DFT results

orthorhombic FeSO4 (space group Pmn2_1), neutral vacant O site (VO) (site 1 of 3), 24-atom supercell, elemental reference states
functional: hybrid DFT (HSE06)
remark: not the ground state
formation energy: 2.61 eV